Q: What does HSE06 hybrid DFT give for Sn$_{3}$Pt$_{2}$ (space group No. 194)?
A: The density of states within about 0.4 eV of the Fermi level is 0.264 states/eV per atom.

Q: What does GGA-PBEsol give for a substitutional Fe impurity at the Ti site (Fe$_{\mathrm{Ti}}$) in NbTi$_{3}$N$_{4}$ (space group No. 221) (1 in 12)?
A: The density of states within about 0.4 eV of the Fermi level is 0.446 states/eV per atom, the spin polarisation near the Fermi level is -6.37 % and the largest spin moment on one atom is 2.975 μB.

Task: estimate the GGA-PBEsol result for a neutral vacant Sb site (Va$_{\mathrm{Sb}}$) (site 1 of 2) in In$_{5}$AsSb$_{4}$ (space group No. 12) (30-atom cell).
Answer: density of states within about 0.4 eV of the Fermi level 0.511 states/eV per atom

Task: estimate the r2SCAN meta-GGA result for a substitutional Sb impurity at the Sn site (Sb$_{\mathrm{Sn}}$) in Sn$_{4}$MoNb (space group No. 140) (1 in 16).
Answer: density of states within about 0.4 eV of the Fermi level 0.553 states/eV per atom

Task: estimate the GGA-PBEsol result for a neutral interstitial O atom (O$_{\mathrm{i}}$) in In$_{2}$ScYN$_{4}$ (space group No. 65) (32-atom cell).
Answer: density of states within about 0.4 eV of the Fermi level 0.020 states/eV per atom

Q: What does GGA-PBEsol give for Pt12Co2Ni (space group I4/m)?
A: The density of states within about 0.4 eV of the Fermi level is 1.384 states/eV per atom, the spin polarisation near the Fermi level is -24.86 %, the largest spin moment on one atom is 1.961 μB and the energy of mixing from Pt4Ni and Pt4Co in the I4/m structure is 0.296 meV/atom.

Q: What does r2SCAN+SOC give for a substitutional Sc impurity at the Ca site (Sc$_{\mathrm{Ca}}$) in Zn$_{4}$AgCa (space group No. 216) (1 in 4)?
A: The density of states within about 0.4 eV of the Fermi level is 0.396 states/eV per atom.

Q: What does optB88-vdW give for Al$_{4}$NiY (space group No. 11)?
A: The density of states within about 0.4 eV of the Fermi level is 0.313 states/eV per atom.